Task: estimate the r2SCAN result for ZrTiN2 (I41/amd).
Answer: free-carrier plasma energy without interband screening 7.51 eV, lowest principal unscreened plasma frequency 7.16 eV, first (lowest) plasmon energy 15.37 eV, localized surface plasmon resonance quality factor −ε_1/ε_2 at 633 nm 4.0, fraction of incident sunlight absorbed by an opaque specimen 23 % and visible transmittance T_vis at a film thickness of 10 nm 69 %

Task: estimate the r2SCAN+rVV10 result for CrSiTe4 (C2/m).
Answer: DOS at the Fermi level 0.28 per eV per atom

Q: What does r2SCAN+rVV10 give for Cs2AcScTe4 (P2/m)?
A: The m*_DOS (electrons) is 1.1 mₑ, the N_c at 300 K is 3e+19 per cm³, the spacing of the two lowest CBs is 0.05 eV, the valence-band hole effective mass is 0.63 mₑ, the m*_DOS,h is 0.85 mₑ and the N_V (300 K) is 2e+19 per cm³.

Q: What does r2SCAN+U give for Cu2NpRuO8 (Cmmm)?
A: The opposite-spin valence band edge below the VBM is 0.10 eV and the fully spin-polarised energy range at the bottom of the conduction band is 0.03 eV.

Task: estimate the r2SCAN+rVV10 result for KSrPmCl6 (P-31c).
Answer: Pm–Cl nearest-neighbor distance 2.72 Å, Sr–Cl nearest-neighbor distance 2.88 Å and K–Cl nearest-neighbor distance 3.11 Å

Task: estimate the r2SCAN result for ordered Hf0.5Ti0.5Fe2 (P-3m1).
Answer: ⟨q_Bader⟩(Hf) 1.32 e, ⟨q_Bader⟩(Ti) 1.26 e and ⟨q_Bader⟩(Fe) -0.65 e

Q: What does r2SCAN shifted to the HSE06 gap give for CuCmOS (P4/nmm)?
A: The real part of the refractive index at 589 nm with the electric field perpendicular to c is 2.84 and the n_c(589 nm) is 2.70.

Q: What does r2SCAN give for LaScMg2 (P4/mmm)?
A: The average spin moment per La atom including induced moments is 0.33 μ_B and the average spin moment per Sc atom including induced moments is 0.32 μ_B.

Task: estimate the r2SCAN result for Ba3Cu2Zn2P4 (P-3m1).
Answer: DOS at the Fermi level 0.063 per eV per atom

Task: estimate the r2SCAN result for Ti5CuBi3 (P63/mcm).
Answer: formation energy from the elements -0.2 eV atom⁻¹

Q: What does r2SCAN give for BaIrCu2 (R-3m)?
A: The average atomic basin volume of barium from Bader analysis is 27.9 Å³, the average atomic basin volume of iridium from Bader analysis is 27.3 Å³ and the average atomic basin volume of copper from Bader analysis is 15.5 Å³.

Q: What does r2SCAN+U give for NaCu2NiCl6 (P-1)?
A: The volume per atom is 22 Å3/atom.

Task: estimate the r2SCAN result for ZrOsP (Pnma).
Answer: L* value 76, redness (a*) 1, colour coordinate b* 2 and C* (CIELAB color) 2

Q: What does r2SCAN give for Ta3C (Pmmn)?
A: The L* value is 77, the redness (a*) is 1, the colour coordinate b* is 1 and the C* (CIELAB color) is 1.

Task: estimate the r2SCAN+rVV10 result for C12H12N2O3S (P-1).
Answer: formation energy from the elements -0.1 eV atom⁻¹

Task: estimate the r2SCAN result for W3Ni2N (P4132).
Answer: elastic constant C11 519 GPa, elastic constant C12 231 GPa and elastic constant C44 190 GPa

Q: What does r2SCAN give for Mg2Pd2Pt4B (I4/mmm)?
A: The spectral extent of optical hyperbolicity is 0.00 eV and the average interband contribution to Im(ε) in the 800–2500 nm range is 36.

Q: What does r2SCAN give for CaMgS2 (Cmcm)?
A: The unsigned quadrupole coupling constant (QCC) of Mg is 7.40 MHz and the frequency of the uppermost Mg NQR line is 2.22 MHz.

Q: What does r2SCAN shifted to the HSE06 gap give for MgNb2Rh3Sb3 (Cc)?
A: The n (E ∥ b, λ = 589 nm) is 5.37, the principal refractive index at 589 nm (axis close to the bc-plane normal) is 5.40 and the index of refraction at 589 nm for light polarized 5° from the c-axis is 5.61.

Q: What does r2SCAN give for ZrTa2N4 (Cmcm)?
A: The interband imaginary permittivity ε″ at 3 eV is 3.3 and the interband imaginary permittivity ε″ at 5 eV is 8.5.

Task: estimate the r2SCAN result for ScHf4Al (C2/m).
Answer: average atomic basin volume of scandium from Bader analysis 12.7 Å³, average atomic basin volume of hafnium from Bader analysis 23.0 Å³ and average atomic basin volume of aluminum from Bader analysis 22.8 Å³

Q: What does r2SCAN shifted to the HSE06 gap give for Rb2PbP2O7 (C2/c)?
A: The n_∞ is 1.69, the high-frequency dielectric constant is 2.86, the optical constant n at 589 nm is 1.71, the birefringence Δn at long wavelengths is 0.020, the 589 nm birefringence is 0.021 and the ν_d is 47.

Q: What does r2SCAN+rVV10 give for Na3GaSe3 (P21/c)?
A: The electron band mass is 0.26 mₑ.

Q: What does r2SCAN give for Pr2InGe2 (P4/mbm)?
A: The Pr 5d partial density of states at the Fermi level per eV per Pr atom is 0.53, the In 5s partial density of states at the Fermi level per eV per In atom is 0.22, the In 5p partial density of states at the Fermi level per eV per In atom is 0.21, the Ge 4s partial density of states at the Fermi level per eV per Ge atom is 0.050 and the Ge 4p partial density of states at the Fermi level per eV per Ge atom is 0.20.